DFT results

Calculations on TiV2O4 (space group Fd-3m) with r2SCAN+U yield a V/N of 11.1 Å³ per atom.
Calculations on Hf2ZnO5 (space group Cc) with r2SCAN yield a density of 9.10 g cm⁻³, an energy relative to the most stable decomposition products of 30 meV/atom and an E_coh of 6.78 eV/atom.
With PBEsol, we obtain for Fe4NbZr (space group F-43m) a shear modulus of 77 GPa and an E of 204 GPa.
With r2SCAN+U, we obtain for VCrMgLiO4 (space group P2/m) a maximum local magnetic moment of 2.41 μB, a magnetisation μ_0M of 0.00 T and a lowest energy among non-FM spin configurations, referenced to FM of -147.8 meV per magnetic atom.
Calculations on the (100) surface of HgNa2Ge (space group Cmcm) with r2SCAN+rVV10 yield a surface energy per unit area of 0.45 J/m2.
With r2SCAN, we obtain for CrSm2N3 (space group Immm) a density of 7.88 g cm⁻³, an energy relative to the most stable decomposition products of 83 meV/atom and a Fermi-level density of states of 0.20 per eV per atom.
With r2SCAN+U, we obtain for RuFeMn2O6 (space group R-3) a bulk modulus K of 161 GPa.
Calculations on Cd4O4H3Cl3 (space group C2/m) with r2SCAN+rVV10 yield a net spin moment of 0.00 Bohr magnetons per atom.
With r2SCAN, we obtain for KTcO5As (space group Pna2_1) a shear modulus of 47 GPa and an E of 116 GPa.
With r2SCAN, we obtain for NaF (space group F-43m) a net spin moment of 0.00 Bohr magnetons per atom.
With r2SCAN+U, we obtain for Mn3Fe9O16 (space group Pm) a V/N of 11.0 Å³ per atom.
Calculations on BeTaB (space group P-6m2) (plane: (0 0 1), along: 9 1 0) with r2SCAN yield an ideal shear strength (ISS) of 49.2 GPa and a critical shear strain γ_c at peak stress of 25 %.
With r2SCAN, we obtain for Cr4CH3 (space group Pm-3m) a maximum local magnetic moment of 2.53 μB, a magnetisation μ_0M of 0.06 T and an absolute spin polarisation at the Fermi level of 59 %.
With r2SCAN+rVV10, we obtain for KGaSe2 (space group I-4m2) a V/N of 25.7 Å³ per atom.
With r2SCAN, we obtain for Sc4ZrN2 (space group R3m) a V/N of 16.8 Å³ per atom.
Calculations on the (110) surface of Mn5Nb4Li6H30 (space group I-4) (non-spin-polarized) with r2SCAN yield a surface energy per unit area of 1.05 J/m2.
Calculations on BiSeO2 (space group P1) with r2SCAN+rVV10 yield a ΔH_f of -1.05 eV/atom.
With r2SCAN, we obtain for In6Rb2Cs (space group Imma) a ΔH_f of -0.22 eV/atom.
With r2SCAN, we obtain for the (0001) surface of hexagonal Li3P (space group P63/mmc) an ionisation energy of 3.07 eV.
Calculations on MnCr2Te4 (space group Fd-3m) with r2SCAN+rVV10 yield a ΔH_f of -0.49 eV/atom.
Calculations on In2CdP2Te (space group Imm2) with HSE06 yield a calculated electronic band gap of 1.20 eV.
With r2SCAN+U, we obtain for TcVO4 (space group I4_1md) a shear modulus of 114 GPa and an E of 298 GPa.
Calculations on PdGeAs2 (space group P2_1/c) with r2SCAN+rVV10 yield a density of 6.92 g cm⁻³, an energy relative to the most stable decomposition products of 35 meV/atom, an E_coh of 3.89 eV/atom and a Fermi-level density of states of 0.17 per eV per atom.
Calculations on Re3FeMn3F21 (space group Cc) with r2SCAN+U yield a maximum local magnetic moment of 4.17 μB and a magnetisation μ_0M of 0.00 T.